How well do first-principles methods describe HfCuSi2 (P4/nmm)?

Lattice constant a
- experiment: 3.732 Å (AsCuSiZr type, X-ray diffraction)
- calculated, r²SCAN: 3.663 Å

Lattice constant c
- experiment: 8.99 Å (AsCuSiZr type, X-ray diffraction)
- calculated, r²SCAN: 8.976 Å